DFT results

| crystal | space group | system | theory | remark | result |
|---|---|---|---|---|---|
| spinel ZnGa2O4 | Fd-3m | - | GFN1-xTB (tight binding) | - | lowest optical phonon at the zone centre (negative if imaginary) 69.91 cm⁻¹ |
| MgZrPd2 | P4/mmm | - | DFT-PBEsol | - | lowest optical phonon at the zone centre (negative if imaginary) 100.8 cm⁻¹ |
| BaSr2CaO4 | Cmmm | -2.4% biaxial strain in the (001) plane, other dimensions held | DFT-PBEsol | - | lowest optical phonon at the zone centre (negative if imaginary) 86.63 cm⁻¹; mean electronic relative permittivity 4.085; long-wavelength refractive index (mean over directions) 2.021 |
| ordered In0.25Ga0.75P0.75As0.25 | Amm2 | uniaxial strain ∥ [001]: +0.5% | MACE-MPA-0+D3(BJ) (machine-learned potential) | - | lowest optical phonon at the zone centre (negative if imaginary) 63.22 cm⁻¹ |
| LuMoN3 | Ama2 | - | DFT-r2SCAN | - | lowest optical phonon at the zone centre (negative if imaginary) 74.93 cm⁻¹ |
| ordered Mg0.5Zn0.5Lu | P4/mmm | - | DFT-HSE06 | - | lowest optical phonon at the zone centre (negative if imaginary) 78.28 cm⁻¹ |
| ZrPb2 | Cmcm | - | MACE-MPA-0 (machine-learned potential) | - | lowest optical phonon at the zone centre (negative if imaginary) 30.82 cm⁻¹ |
| BaIrF6 | R-3m | +1.5% biaxial strain in (11-20), no Poisson relaxation | DFT-r2SCAN | doubtful: the cells may be in different spin or electronic states, so their differences needn't come from the stated change | lowest optical phonon at the zone centre (negative if imaginary) -348.7 cm⁻¹ |